DFT results

Sr2Pt2In (space group Immm) was studied in r²SCAN, where its ρλ product along the least favorable axis equals 31.5 ×10⁻¹⁶ Ω m². Within r2SCAN+rVV10, rhombohedral Bi3MnSe6 (space group R3, No. 146) is found to have a ρλ product along the least favorable axis of 77.7 ×10⁻¹⁶ Ω m² and a spin polarization of the current of 100 %. orthorhombic Th2Ru2Tl (space group Cmmm, No. 65) was studied in r²SCAN, where its ρλ product along the least favorable axis equals 27.3 ×10⁻¹⁶ Ω m². Within r²SCAN, tetragonal Y2Pd4Pt2B (space group I4/mmm, No. 139) is found to have a ρλ product along the least favorable axis of 27.0 ×10⁻¹⁶ Ω m². Within r²SCAN, tetragonal La2Ir4ZnGe3 (space group P-4m2, No. 115) is found to have a ρλ product along the least favorable axis of 21.1 ×10⁻¹⁶ Ω m². tetragonal SrZn4Sn3 (space group P4/mmm, No. 123) was studied in r²SCAN, where its ρλ product along the least favorable axis equals 29.8 ×10⁻¹⁶ Ω m². Ti5GaAs2 (space group I4/mcm) was studied in r²SCAN, where its ρλ product along the least favorable axis equals 56.3 ×10⁻¹⁶ Ω m². orthorhombic TaMo3B2C2 (space group Amm2, No. 38) was studied in r²SCAN, where its ρλ product along the least favorable axis equals 33.4 ×10⁻¹⁶ Ω m².